Calculated properties

- HgBiAs (mercury bismuth arsenide), (11-20)-oriented film, ~8 Å thick: PBEsol electron affinity 3.89 eV
- (11-20) rhombohedral intermetallic Co2Pd2Ni surface in R3m, film thickness 3.9 Å: HSE06 (remark: doubtful: it includes the strain energy of another functional's geometry) surface energy 1.41 J/m²
- B1 MgSe: HSE12 (remark: doubtful) electron effective mass 0.28 electron masses
- BaCa3Al8 in R3m: rVV10 density of states within about 0.4 eV of the Fermi level 0.519 states/eV per atom
- monoclinic Sc2V3O8 (scandium vanadium oxide) in C2/m: TM density of states within about 0.4 eV of the Fermi level 0.295 states/eV per atom, spin polarisation near the Fermi level 89.43 %, largest spin moment on one atom 1.592 μB
- V2Ti2O7 in C2/m, Nb substituting for Ti, 1 in 6: r2SCAN+rVV10 net spin moment of the cell 13 μB, largest spin moment on one atom 1.886 μB
- monoclinic Ga4Al4As7Sb in Cm, neutral Al vacancy (VAl) (site 4 of 4), 32-site supercell, all Δμ = 0 relative to the elemental phases: GAM (remark: doubtful) formation energy 1.98 eV
- MgRh2In in Cmcm: SCAN+rVV10 (remark: doubtful: it includes the strain energy of another functional's geometry) formation energy -0.60 eV per atom
- (10-10) trigonal intermetallic Sr2Ni3 surface in P-3m1, film thickness 14.0 Å: HSE06 theoretical band gap 0.00 eV
- monoclinic intermetallic Mg3LaRh8 in Cm, neutral Rh vacancy (VRh) (site 2 of 4), 36-site supercell, all Δμ = 0 relative to the elemental phases: r2SCAN+SOC (remark: doubtful: it includes the strain energy of another functional's geometry) formation energy 1.32 eV
- Ta2WMo in F-43m, Ag substituting for Mo, 1 in 8: r2SCAN+SOC density of states within about 0.4 eV of the Fermi level 0.710 states/eV per atom
- rhombohedral LiVSe2 (lithium vanadium selenide) in R3m: PET-OMAD-S+D3(BJ) (machine-learned potential) (remark: without LO-TO splitting) highest zone-center phonon 383 cm⁻¹
- orthorhombic FrY2F7 (francium yttrium fluoride) in Cmmm, S replacing F (SF) (site 2 of 3), 1 out of 21: PBEsol substitution energy 5.83 eV
- Zr2AuAg in P4mm: r2SCAN formation energy -0.38 eV per atom
- orthorhombic GaAlSb2 (gallium aluminum antimonide) in Pmn21, (100) face, film thickness 4.3 Å: r2SCAN theoretical smallest direct gap 1.696 eV
- (100) tetragonal intermetallic Ta6CrRu surface in I4/mmm, film thickness 6.7 Å: r2SCAN+rVV10 surface energy 3.24 J/m²
- tetragonal intermetallic La2Pd3Zn4Al in P-4m2, neutral Pd antisite on the Zn site (PdZn) (site 2 of 3), 30-atom supercell: r2SCAN density of states within about 0.4 eV of the Fermi level 0.506 states/eV per atom
- CoNi2Al4 in C2/m, (100) surface, 8.7 Å film: r2SCAN mean distance to the nearest neighbour 2.396 Å, distance between the film's outermost nuclei 7.755 Å, shortest distance between two atoms 2.367 Å
- monoclinic intermetallic PuPt5 in Cm, Au replacing Pt (AuPt) (site 3 of 3), 1 out of 30: TM density of states within about 0.4 eV of the Fermi level 1.196 states/eV per atom, spin polarisation near the Fermi level 0.29 %, net spin moment of the cell 0.126 μB, largest spin moment on one atom 4.497 μB
- Ta3Mo in Immm, (010) surface, 6.9 Å film: HSE06 (remark: doubtful) density of states within about 0.2 eV of the Fermi level 0.916 states/eV per atom
- monoclinic Hg7ZnTe8 (mercury zinc telluride) in Pm, As replacing Te (AsTe) (site 4 of 8), 1 out of 16: HSE06 (remark: doubtful: it includes the strain energy of another functional's geometry) substitution energy 1.21 eV
- (110) cubic intermetallic GdCu2In surface in Fm-3m, film thickness 9.3 Å: PBEsol+SOC work function 3.49 eV
- Pt2AgZn2 in P4/mbm, (100) surface, 11.0 Å film: PBEsol density of states within about 0.2 eV of the Fermi level 0.263 states/eV per atom
- Hf3ZrS7Se in P3m1, P substituting for S (site 1 of 7), 1 in 28: LDA theoretical widest gap near the Fermi level 0.243 eV, theoretical gap between filled and empty levels 0.000 eV